{"compound": "Ca2Fe2O5", "space_group": "Pbam, #55", "method": "HSE06 hybrid DFT", "calculated minimum direct band gap [eV]": 3.77}